First-principles data

1. hexagonal SiC (4H, P6₃mc) containing 7.6×10²⁰ Be atoms/cm³ in place of 1.56% of the C atoms, charge-neutral periodic doping, quasicubic site bonded to 4 silicon atoms, cell fixed to the undoped r2SCAN lattice, dopant site symmetry 3m, no spin-orbit interaction: HSE06 on r²SCAN geometries (remark: not checked against measurements) calculated intrinsic band gap of the host material 3.136 eV
2. amorphous In-Ga oxide (In:Ga = 1:1), O atom (bonded to 2 In and 1 Ga; 3.72 Å from the defect) at interstitial H (charge -1; as a hydroxyl; nearest metals Ga at 2.3 Å, Ga at 2.6 Å, In at 2.6 Å, In at 2.9 Å and Ga at 3.1 Å): HSE06 on r²SCAN geometries (remark: such values missed their lab check; a learned potential made the glass; metals trap two of the electrons, and in HSE06 such forms are almost never as stable as charge +1; includes a lasting rearrangement of the glass) ¹⁷O quadrupole coupling C_Q (eQV_zz/h) 4.70 MHz
3. rhombohedral LaAlO3, (Si(Al)–V(La)) defect complex, charge-state-specific ground-state geometry: DD-r²SCAN (remark: rough, as the host's stress is far from linear; not checked against measurements) algebraically smallest eigenvalue of P_ij, the elastic dipole tensor, in the -2 charge state with E_F at the valence-band edge (positive if the crystal expands) -11.2 eV, intermediate principal value of the elastic dipole tensor (positive = expansive) for charge state -2, Fermi level at the VBM -11.2 eV, maximum principal elastic dipole, charge -2, E_F − E_VBM = 0 (positive for expansion) -3.5 eV
4. clean Ir(111), ordered monolayer of the thiol C6H5F9S (R-SH → RS* + ½ H2, R = 1H,1H,2H,2H-perfluorohexyl), 2.24 molecules/nm², 1 per cell: optB88-vdW on rev-vdW-DF2 geometries (remark: not checked against measurements; noisy by about 0.05 eV) bare-substrate work function 5.78 eV
5. tetragonal intermetallic Al3Ti (I4/mmm, #139), freestanding [100]-oriented nanowire, 1.29 nm in diameter,, D0₂₂ structure, 32 atoms per repeat, Al24Ti8, 300 K, current along the wire axis: RPBE on rescaled r²SCAN geometries (remark: not checked against measurements) ballistic conductance G_b with E_F shifted by -0.2 eV 7.09 G₀, ballistic conductance G_b with E_F shifted by -0.1 eV 6.44 G₀, ballistic conductance G_b with E_F shifted by +0.1 eV 5.31 G₀, ballistic conductance G_b with E_F shifted by +0.2 eV 4.79 G₀
6. rock salt Zn0.67Mg0.33O with Se on 4.17% of the anion sites, 0 GPa, Zn32Mg16O46Se2 quasirandom supercell, single configuration: HSE06 on r²SCAN+rVV10 geometries (remark: the same calculation in r2SCAN+rVV10 missed its lab check) energy above the wurtzite phase 179.5 meV per formula unit
7. HfZrO4 (Pc), F on O's site next to Ti on Hf's site, polar orthorhombic phase, Hf and Zr in alternate (001) planes, charge 0, spin 1/2, on the O site with 2 Hf and 1 Zr at a mean 2.11 Å, about C1 symmetry, nucleus: O with 1 Hf at 2.02 Å, 1 Zr at 2.11 Å and 1 Ti at 2.12 Å, 2.12 Å from the atom with the most spin: hybrid DFT (HSE06) principal component of A(¹⁷O) with the smallest absolute value -1.60 MHz, ¹⁷O HFC principal value A_ii (second largest in magnitude) 4.24 MHz, ¹⁷O principal hyperfine coupling constant (largest in magnitude) 4.80 MHz, core-polarization contribution to the ¹⁷O isotropic hyperfine coupling constant 0.58 MHz
8. MoBr3 on Si-terminated Mo5Si3(110): optB88-vdW//rev-vdW-DF2 (remark: the same calculation in rev-vdW-DF2 missed its lab check) adsorbate binding energy (negative = attractive) -5.13 eV, formation energy E_f with respect to solid molybdenum and gaseous HBr and H2 -4.55 eV
9. one adsorbed P atom on an Ti(0001) substrate: r²SCAN+rVV10 (remark: this method missed its lab check on barriers) adatom migration barrier for hopping in the most favourable direction 0.250 eV
10. β-Si3N4(0001) termination carrying 6.0 OH + 6.0 NH per nm², N atom (in C10H31N5Ta, which has no bond to the surface; bonded to H, 2 C and Ta; donating an H bond to O) of reacted Ta(NMe2)5 (turned into C10H31N5Ta (with H from the slab, with no bond to the surface)), adsorbate coverage of 0.67 per nm²: r²SCAN on r²SCAN+rVV10 geometries (remark: the surface is metastable, as it has a lower form; other products may be lower) N Bader charge (ground state) -1.26 e, Bader charge on core-ionised N, counting the hole's positive charge -1.23 e, number of electrons gained by the adsorbate on core-hole formation from Bader analysis, which overestimates the charge transfer 0.10
11. W(NtBu)2(NMe2)2 adsorbed on bare rutile SnO2(110), non-dissociative adsorption, θ = 0.58 nm⁻²: r²SCAN+rVV10 (remark: partly dissociated, with a bond stretched by over 18%; the gap nearly closes, so it's sensitive to the cell and method) net charge of the adsorbed species by Bader partitioning 0.51 e, vacuum energy level shift on adsorption -1.44 eV
12. C (Fd-3m), B on C's site next to Sn on C's site, charge 0, spin 1/2, about C3v symmetry, nucleus: B with 3 C at 1.54 Å and 1 Sn at 1.94 Å, part of the defect and with the most spin: r²SCAN on HSE06 geometries boron-11 quadrupole coupling constant (QCC) 1.90 MHz, atomic spin population (Voronoi partitioning) 0.362 electrons
13. amorphous InGaZnO4 with 6.9 OH per nm², band of the O-H stretch of hydrogen-bonded OH bonded to Ga and In (one mode per cell) at the reacting site after the step O-H* + O-SiH2(NEt2)* → (O)2SiH2* + HNEt2 (earlier: SiH2(NEt2)2 binds at O-H and loses NEt2 as HNEt2), 1.2 nm² cell: r²SCAN+rVV10 (remark: such values missed their lab check in r2SCAN+rVV10; one small patch, and a learned potential made the glass; the product may have lower forms) harmonic vibrational frequency 3317 1/cm, harmonic vibrational frequency upon H-to-D isotopic substitution 2421 1/cm
14. hexagonal ZrB2 (zirconium boride) (P6/mmm, #191), Cl hopping between interstitial positions, fastest direction: [001], at 1 bar HCl and 1 bar H2, dilute limit, compound formation neglected: r²SCAN + harmonic transition-state theory (remark: not checked against measurements) base-10 logarithm of the permeability in atoms per meter per second at 100 °C -160.5, base-10 logarithm of the permeability in atoms per meter per second at 400 °C -81.3, base-10 logarithm of the permeability in atoms per meter per second at 800 °C -44.6
15. rutile TiO2 (P42/mnm), Rh on Ti's site, charge 0, spin 1/2, about C2h symmetry, nucleus: Rh with 6 O at 1.95 to 2.00 Å, part of the defect and with the most spin: PBEsol on HSE06 geometries atomic spin population (Voronoi partitioning) 0.517 electrons
16. 5-atom Pd cluster on bare CoSi2(111), ending in a Si-Co-Si trilayer, lowest-energy flat-lying configuration: r²SCAN+rVV10 minimum intra-cluster Pd-Pd bond length 2.77 Å, minimum distance to surface Si atoms 2.35 Å, Bader net charge on the supported cluster (positive = electron-deficient) -2.12 e, net spin magnetization of the cluster by Hirshfeld partitioning 0.0 μ_B, metal–support adhesion energy of the whole cluster, with the free cluster held in its adsorbed shape (positive if bound) 19.84 eV
17. amorphous In-Ga-Zn oxide (In:Ga:Zn = 2:3:1), Ga atom (with a share of the trapped electrons; neighbours O at 1.86, 1.90 and 1.91 Å; nearest metal In at 2.61 Å; 1.95 Å from the defect) at an O vacancy with one H 4.2 Å away (charge -1; as H on metal; the missing O was bonded to 2 In and 2 Ga; the metals nearest to the vacant site are In at 1.6 Å, Zn at 1.8 Å, Ga at 1.9 Å, Ga at 3.1 Å and Ga at 3.6 Å): r²SCAN ΔSCF (remark: not checked against measurements; a learned potential made the glass; it may ionize in a larger cell; metals trap two of the electrons, and in HSE06 such forms are almost never as stable as charge +1; without the cell's charged background, about 0.2 eV higher per unit of positive charge) Ga 2p binding energy relative to the average for gallium in the defect-free film -0.70 eV
18. 4H-SiC (P63mc), Al on Si's site next to Mg on Si's site, 4H polytype, charge 0, spin 3/2, on the hexagonal site of Si and the quasi-cubic site of Si, about Cs symmetry, nucleus: Si with 4 C at 1.86 to 1.89 Å, 3.69 Å from the atom with the most spin, mean of 2 alike: hybrid DFT (HSE06) (remark: the isotropic part lacks core polarization) ²⁹Si Fermi contact term 8.97 MHz, anisotropic part b of the silicon-29 hyperfine interaction (where A∥ = a + 2b) -0.46 MHz
19. non-crystalline In–Ga–Zn oxide with [In]:[Ga]:[Zn] = 1:3:2, 10 non-hydroxyl O atoms (those within 4 Å of the defect) at interstitial H (charge +1; as a hydroxyl; nearest metals Ga at 2.4 Å, In at 2.5 Å, In at 2.5 Å, Zn at 2.7 Å and Ga at 2.9 Å): DFT (r2SCAN) (remark: not checked against measurements; a learned potential made the glass; without the cell's charged background, about 0.2 eV higher per unit of positive charge) average initial-state O 1s BE shift vs. the same atoms in the defect-free cell 0.13 eV
20. C-type Y2O3, (N(O)–Si(Y)) defect complex, charge +1, C1 symmetry, local vibrational mode: the 2nd highest of 5: DFT (r2SCAN) (remark: its lab check passed, but had no case like this) harmonic frequency 771 1/cm, wavenumber ν̃ in the harmonic approximation (Si-30 replacing Si-28 on the defect's Si site) 763 1/cm, harmonic vibrational frequency with ¹⁸O substituted for ¹⁶O at an O site 1.69 Å from the defect Si atom 750 1/cm
21. clean β-Ga2O3(010) surface, Cl atom (bonded to Si, and to Ga of the surface) of intact adsorbed SiMe3Cl, adsorbate coverage of 0.73 per nm²: PBEsol ΔSCF on r²SCAN+rVV10 geometries (remark: its lab check passed, but had no case like this; the surface is metastable, as it has a lower form; at best metastable, as a reacted form is lower) BE(Cl 2p3/2) relative to E_vac of the surface prior to adsorption (single-line experimental calibration) 206.23 eV
22. α-Al2O3 (R-3c, #167), (Mg(Al)–Si(Al)) defect complex, charge +1, spin 1/2, about C1 symmetry, nucleus: Si with 6 O at 1.76 to 1.89 Å, part of the defect, 5.56 Å from the atom with the most spin: r²SCAN on HSE06 geometries atomic spin population (Voronoi partitioning) 0.000 electrons
23. Hf (P63/mmc), in tension along [2-1-10], other stresses relaxed: RPBE (remark: not checked against measurements) critical engineering strain ε_c at peak tensile stress 6.8 %
24. hexagonal Ti2AlN (titanium aluminum nitride) (P63/mmc, #194), C bound to the Ti vacancy, C coordinated by 3 Al and 3 Ti: DFT (r2SCAN) (remark: not checked against measurements; the lowest interstitial has a host atom off its site, which may take a high barrier to reach; in the undisturbed crystal it would dissolve less, bind to vacancies more strongly and perhaps move faster; a site further from the vacancy may bind it more) interstitial C–vacancy binding energy without zero-point correction (positive = attractive) -0.66 eV, binding energy E_b between the vacancy and the C interstitial (zero-point vibrations included, positive if binding is favourable) -0.64 eV
25. In–O bond rupture upon HF2⁻ attack on the In-silicate model compound In(OH)2(H2O)-OSi(OH)3 in aqueous media, explicit solvation by 3 further H2O, 1 mol dm⁻³ etchant, mechanism in which the metal first coordinates the new ligand: LC-ωPBE-D3(BJ)/SMD//B3LYP-D4 (remark: this method missed its lab check; includes the metal's uptake of water; the metal may hold too few waters; forms with a further bridge, which can be much lower, were left out) ΔG of the reactant complex vs. separated reactants (25 °C) -41.4 kJ/mol, Gibbs free energy change at 25 °C from the separated reactants to transition state 1 (In-F bond-forming step) -15.7 kJ/mol, free energy of intermediate 1 (bond not yet cleaved, new ligand other than water bound to the metal) at 25 °C with respect to the separated reactants -56.8 kJ/mol, ΔG(separated reactants → transition state 2) for forming the In–F bond at 25 °C -21.9 kJ/mol, ΔG of the second intermediate vs. separated reactants (bond intact, new ligand other than H2O on the metal, 25 °C) -56.5 kJ/mol, G_rel of the 3rd TS (2 H transfers, T = 25 °C, separated reactants as reference) -38.6 kJ/mol
26. gaseous Co(tBu-dad)2, name: bis(1,4-di-tert-butyl-1,4-diazabutadiene)cobalt: ωB97M-V without VV10//ωB97X-D3(BJ) (remark: not checked against measurements; spin-contaminated) static electronic polarizability (α_xx + α_yy + α_zz)/3 46.0 Å^3
27. hexagonal NbN (niobium nitride) (P-6m2, #187), vacancy-assisted Ir migration, occupying the N lattice site, associated with a missing N atom: optB86b-vdW on r²SCAN geometries (remark: not checked against measurements) solute–vacancy binding energy (positive = attractive) 1.05 eV
28. Ti on Si's site near the interface of pseudomorphic Si0.75Ge0.25 on Si(001), 2.1 Å from interface 1 on the Si0.75Ge0.25 side, site with 4 Si neighbors: hybrid DFT (HSE06) (remark: one site in one model; shallow levels aren't counted) thermodynamically stable charge state for E_F at the Si0.75Ge0.25 valence band maximum 0.00 e, stable charge state at the CBM of Si0.75Ge0.25 -1 e
29. Si-Si bond breaking in SiHF-Si by H2O with NH3 assistance, edge site, ten-atom Si cage with H termination, (100)-face cluster model, aqueous, associative attack at 1 molar etchant, with 3 more water molecules included explicitly: PBE0-D3(BJ)/SMD//B3LYP-D4 (remark: this method missed its lab check; no saddle was found, so a constrained structure stands in for it) Gibbs energy change from the separated reactants to transition state 2 (Si–Si bond scission) at 25 °C 31.7 kJ/mol
30. diffusion of the pair of substitutional Al and a vacancy on Si sites along the Σ5 (310)[001] symmetric tilt grain boundary in fluorite NiSi2: DFT (r2SCAN) (remark: not checked against measurements; a lower path may exist) barrier height for diffusive migration along [001] 1.51 eV, barrier height for diffusive migration along [1-30] 1.71 eV, migration barrier along the easiest direction, referenced to bulk 0.07 eV, migration barrier in the easiest direction minus the bulk's, plus the segregation energy 0.53 eV
31. Ge on Ga's site with added H near the interface of Al2O3 on GaN(0001), 3.5 Å from the Al2O3/Ga-face GaN(0001) interface (interface 1), on the GaN side: DFT (r2SCAN) (remark: one site in one model; a metastable level in HSE06; the same calculation in HSE06 missed its lab check) E(+1/0) − E_V, with E_V of GaN 1.04 eV
32. α-quartz GeO2 (P3121), Al on Ge's site next to interstitial H, charge +1, spin 1/2, about C1 symmetry, nucleus: Ge with 4 O at 1.73 to 1.74 Å, 3.56 Å from the atom with the most spin: DD-PBE0 on HSE06 geometries (remark: HSE06, which gave the structure, may spread the hole too far; the isotropic part lacks core polarization) ⁷³Ge Fermi contact hyperfine interaction 0.68 MHz, ⁷³Ge anisotropic hf coupling A_aniso (A∥ = A_iso + 2A_aniso) -0.06 MHz